DFT results

| compound | case | method | remark | stable charge with the Fermi level at the VBM of InP [e] | stable charge with the Fermi level at the CBM of InP [e] |
|---|---|---|---|---|---|
| vacant In site near the interface of Al2O3 with In-terminated InP(001) | interface 1, upper (001) surface of InP, cation-terminated, adjoining Al2O3: site 0.2 Å within InP, bonded to 3 O + 2 P | TASK | one site in one model; shallow levels aren't counted; the defect moves or rebonds away from this site; includes a wider rearrangement of the stack | 3 | -3 |